Computed values

HSE06 on r²SCAN+rVV10 geometries gives ZrO2:Ca (Pca2₁, 3.12% cation-site substitution, 1.56% of O sites vacant for charge balance) ((111) film, in-plane biaxial strain +3%, a single quasi-random Zr31CaO63 configuration, best (lowest) unconstrained path found for reversing P in 32 f.u.) (remark: not checked against measurements) a ΔEsw (switching barrier) of 8.5 meV per formula unit.
detailed balance with unit sticking on RPBE//rev-vdW-DF2 gives RhCl(PF3)2* on Rh(111) (remark: the same calculation in rev-vdW-DF2 missed its lab check on binding energies) a common logarithm of the desorption rate coefficient k_des in s⁻¹ at 200 °C of 3.2, a common logarithm of the desorption rate coefficient k_des in s⁻¹ at 300 °C of 5.8 and a common logarithm of the desorption rate coefficient k_des in s⁻¹ at 400 °C of 7.6.
optB88-vdW//rev-vdW-DF2 gives the loss of one H atom from adsorbed CHCHC(C)O to the Mo(321) surface, leaving CCHC(C)O* and H* (remark: not checked against measurements) a reaction energy for separately adsorbed reactants and products of -0.34 eV.
r²SCAN gives the (32-53) twin boundary in WC-type TaN (remark: not checked against measurements; a lower structure may exist) a work of separation per unit area of 3.78 J m⁻².
ωB97M-V//ωB97X-D3(BJ) predicts that the gas-phase dissociative ionization e⁻ + MePO3H2 → CH3P(O)OH⁺ + OH + 2 e⁻ (parent molecule: methylphosphonic acid) (remark: not checked against measurements) has a thermodynamic threshold energy at 0 K of 12.58 eV.
r²SCAN predicts that Pd-Al divacancy in Pd2Al3 in P-3m1 (remark: this method missed its lab check on diffusion in compounds) has an effective defect formation energy in the stoichiometric compound at 300 °C of 2.78 eV.
PBEsol on r²SCAN+rVV10 geometries gives a free-standing (001) film of 6 cation layers cut from polar orthorhombic (Pca21) ZrO2 (polar axis c, at +1.5% biaxial strain, with 1 × (OH⁻ added on the positive face and H⁺ added on the negative face) per 27 Å² cell) (remark: not checked against measurements) a surface energy (mean of both faces, relative to the equally strained crystal and free H2O at 0 K) of 1.14 J m⁻², an energy relative to the bulk monoclinic (P21/c) phase without strain and free H2O at 0 K of 403.3 meV per cation and an energy of the bulk counterpart under the same strain above the strain-free bulk P21/c phase of 78.6 meV per cation.
r²SCAN+rVV10 predicts that a full inhibitor layer of acetic acid (bound by AcOH + OH* → C2H3O2* + H2O) on native cobalt oxide, modelled as wurtzite CoO(0001) with 5.7 bridging OH/nm² (in-plane cell area 1.40 nm², areal density of 5.7 molecules/nm²) has a largest gap diameter with the least tightly bound molecule missing of 4.0 angstrom, a van der Waals surface coverage of 0.84, a largest opening diameter of 1.4 angstrom and an average adsorbate height above the surface (to the top atom of each molecule) of 3.0 angstrom.
rev-vdW-DF2 gives the loss of one F atom from adsorbed SiF(CH3)2 to the Ir(111) surface, leaving Si(CH3)2* and F* a length of the breaking Si-F bond in the transition state of 2.42 angstrom, an absolute value of the transition-state imaginary frequency, frozen slab of 196 1/cm, a Bader charge on the adsorbate in the transition state (net) of 0.23 e and a ZPVE correction to the forward barrier height of -0.05 eV.
ωB97M-V//ωB97X-D3(BJ) gives the gas-phase dissociation triaz⁺ → CH3CHNNNCH(CH3)2⁺ + CH3 (parent molecule: the neutral radical of the 1,3-diisopropyltriazenido ligand) (remark: not checked against measurements) a dissociation energy at 0 K of 2.65 eV.
r²SCAN predicts that an O atom (bonded to 4 In; 3.47 Å from the defect) at an O vacancy (charge +2; the missing O was bonded to 2 In and 2 Zn; nearest metals In at 2.0 Å, Zn at 2.3 Å, Zn at 2.3 Å, In at 3.0 Å and Zn at 3.4 Å) in a-In–Ga–Zn–O with cation ratio In:Ga:Zn = 3:1:1 (remark: not checked against measurements; a learned potential made the glass; includes a lasting rearrangement of the glass; without the cell's charged background, about 0.2 eV higher per unit of positive charge; with the core hole its sign may differ) has an O 1s XPS binding energy shift (initial-state approximation) referenced to the mean of all O sites in the defect-free film of 0.53 eV and an initial-state O 1s core-level binding energy shift relative to the same atom in the defect-free structure of 0.03 eV.
ωB97X-D3(BJ) predicts that gaseous AlMe2(OiPr)⁺ (doublet, cation of: isopropoxodimethylaluminium (DMAI)) has a highest Hirshfeld spin population on one methyl ligand of 0.68 and a Hirshfeld spin population on the isopropoxide ligand of 0.06.
scalar-relativistic r²SCAN gives a free pair of neutral selenium and yttrium atoms (lowest of the calculated electronic states) a HOMO eigenvalue at an interatomic distance of 1.3 Å of -2.62 eV, a HOMO eigenvalue at an interatomic distance of 1.4 Å of -3.34 eV, a HOMO eigenvalue at an interatomic distance of 1.5 Å of -2.88 eV, a HOMO eigenvalue at an interatomic distance of 1.6 Å of -3.69 eV, a HOMO eigenvalue at an interatomic distance of 1.8 Å of -3.76 eV and a HOMO eigenvalue at an interatomic distance of 2 Å of -3.92 eV.
r²SCAN predicts that Si substituting for Al at the metastable form of the coincidence interface of IrAl(110) with O-terminated α-quartz SiO2(0001) (interfacial solute density of one atom per 1.27 nm², 10:6 surface cells in coincidence at 0°, SiO2 side strained by 1.4% and -0.6%) (remark: this method missed its lab check; an idealized interface, with no sites tried inside the SiO2; the partner has distorted; the clean interface may be only metastable; the host has moments that may be an artifact; the conductor would break within itself first; the fracture surfaces are metastable; the bare oxygen-rich face may have a lower form) has a solute-induced change in the work of separation per solute atom in the Rice-Wang model, solute on the IrAl side after fracture (negative = embrittling) of -0.42 eV and a change in interfacial work of separation ΔW_sep per area, solute on the IrAl side after fracture of -0.05 J m⁻².
r²SCAN on HSE06 geometries gives molybdenum at an interstitial site in m-hafnium(IV) oxide (charge -1, spin 1/2, about C1 symmetry, nucleus: Hf with 7 O at 2.03 to 2.26 Å, 3.59 Å from the atom with the most spin) (remark: hardly checked against measurements for such a metal; the isotropic part lacks core polarization) an A_iso(¹⁷⁷Hf) of 7.03 MHz and a ¹⁷⁷Hf anisotropic hyperfine parameter b (A∥ = a + 2b) of 0.58 MHz.
rev-vdW-DF2 gives an ordered monolayer of the phosphonic acid C12H27O3P (R-PO(OH)2 → RPO3H* + ½ H2, R = dodecyl) on bare TiN(100) (4.48 molecules per nm², 2 per cell) (remark: this kind of calculation missed its lab check) a monolayer height, measured from the uncoated surface's highest atom to the molecules' highest atom with H omitted of 15.2 angstrom.
transition-state theory on optB88-vdW//r²SCAN+rVV10 gives the reaction [C4H9O3P]H* + Hf(OtBu)4 → [C4H9O3P]Hf(OtBu)3* + tBuOH (Hf(OtBu)4 = tetrakis(tert-butoxo)hafnium) at a full inhibitor layer of butylphosphonic acid (bound by BuPO3H2 + OH* → PC4H10O3* + H2O; 3.4 per nm²), less one molecule per cell, on a-SiO2 with a surface OH coverage of 4.1 per nm² (lateral cell area 1.45 nm², under 10 Pa of gas) (remark: not checked against measurements; a chelated product may be lower; an upper limit; one patch of a glass that a learned potential made; the slab has a lower form; with estimated vibrations) an Ea,des of the gaseous product at 250 °C (Arrhenius) of 0.81 eV and a base-10 logarithm of the product desorption rate constant in s⁻¹ at 250 °C of 9.7.
r²SCAN gives an In atom (bonded to 6 O; 3.86 Å from the defect) at an O vacancy holding one H (charge +1; as H on metal; the missing O was bonded to 3 In and 1 Zn; nearest metals Zn at 1.8 Å, In at 2.1 Å, In at 2.5 Å, In at 2.6 Å and Zn at 3.6 Å) in a-In–Ga–Zn–O with cation ratio In:Ga:Zn = 3:1:2 (remark: such values missed their lab check, which had only other elements; a learned potential made the glass) a ¹¹⁵In nuclear quadrupole coupling constant (C_Q) of -273 MHz and a η (EFG) of 0.54.
r²SCAN+rVV10 predicts that rutile TiO2 with 1 Ti replaced by Ga and 1 interstitial hydrogen in a supercell of 8 formula units (space group P1, lowest-energy configuration sampled, fully relaxed at zero pressure, a ≤ b in the parent rutile frame) (remark: not checked against measurements) has an a-axis length of 4.539 angstrom, a length of lattice vector b of 4.655 angstrom, a c lattice parameter of 2.957 angstrom, a volume per formula unit of 31.24 Å^3 and a maximum lattice angle deviation from 90° of 0.8 degrees.
r²SCAN + Landauer transport predicts that Co at the Σ3 (111)[1-10] symmetric tilt grain boundary (coherent twin) in fcc Cu (substituting for Cu, 3.01 solute atoms per nm²) (remark: this method missed its lab check on pure metals' clean boundaries; the solute hardly binds there; the solute's site lies off the boundary plane; the functionals differ widely on the added resistance; what a magnetic solute adds depends strongly on the functional; may not be converged) has a ΔγGB (specific resistance change from the clean GB) of 0.0614 fΩ m², a specific resistance of 0.0866 fΩ m², an average reflection probability R of 8.81 % and an area-normalised Landauer conductance, G/A of 1.017 ×10¹⁵ S/m².
optB88-vdW//r²SCAN+rVV10 predicts that the reaction MoO2Cl2 → MoO2Cl* + Cl* on bare Co(0001) (0.84 nm² cell) (remark: not checked against measurements) has a ΔE, separated reactants → adsorbed products, annealed surface of -2.69 eV.
harmonic transition-state theory on r²SCAN+rVV10//rev-vdW-DF2 predicts that the reaction SiFI3* → SiFI2* + I* on Ru/Si-terminated CsCl-type RuSi(110) (remark: the same calculation in rev-vdW-DF2 missed its lab check on barriers; the saddle is mainly another motion than the bond's breaking) has a log10(k1/s⁻¹), forward step, T = 200 °C of 11.7, a log10(k1/s⁻¹), forward step, T = 300 °C of 11.9, a log10(k1/s⁻¹), forward step, T = 400 °C of 12.0, a log10 of the reverse rate coefficient in s⁻¹ per surface site at 300 °C, for unit coverages of the reacting species of -6.6 and a log10 of the reactive sticking coefficient at 300 °C of 0.0.
optB86b-vdW gives bilayer α-In2Se3 with oppositely polarized layers (tetrahedral sides inward) sliding from AcBbA BcCaB into AcBbA CaAbC registry (biaxial strain ε = +1%, site order: bottom to top, uppercase = anion) (remark: not checked against measurements; a layer's own planes slip at some shifts, so it may keep its form only by symmetry; sensitive to the choice of valence shells; a change to the β form may be easier than sliding) an energy barrier for interlayer sliding of 22.41 meV per unit cell and an areal sliding energy barrier of 1.549 meV/Å^2.
r²SCAN+rVV10 predicts that a C atom (bonded to 3 H and C; C-C 1.52 Å) of intact adsorbed SiH3(NiPr2) on pristine am-InGaZnO4 surface (coverage 0.86 × 10¹⁴ cm⁻²) (remark: one small patch, and a learned potential made the glass; partly dissociated, with a bond stretched by over 18%; at best metastable, as a reacted form is lower; a bond of the surface opens) has a shortest C–H bond of 1.09 angstrom, a length of the longest carbon–hydrogen bond of 1.10 angstrom and a height along the surface normal, measured from the adsorbate-free slab's topmost heavy atom of 1.4 angstrom.